{"compound": "(0001) face of beta-Si₃N₄ bearing, per square nanometer, 6.0 F and 6.0 NH, then modified by adsorption of 0.7 HF per square nanometer", "system": "1.50 nm² supercell", "method": "r2SCAN+rVV10", "energy of the highest occupied electronic state in the slab's upper half, with the vacuum level at zero [eV]": -6.36, "local LUMO energy in the slab's upper half (vacuum level as zero) [eV]": -0.99}